Calculated properties

At the r2SCAN+rVV10 level, the reaction BH3(g) → BH2* + H* (dissociative adsorption) at the two atoms of one dimer (bare Ge and bare Ge) on otherwise Cl-saturated Ge(001)(2×1) (periodic surface cell, 2.56 nm²) shows a transition-state interatomic distance of the B–Ge bond made in the reaction of 2.05 Å, a transition-state interatomic distance of the H–Ge bond made in the reaction of 1.58 Å, a TS bond length of the B–H bond that is cleaved of 1.82 Å and a minimum possible magnitude of the imaginary frequency at the saddle point of 360 cm⁻¹.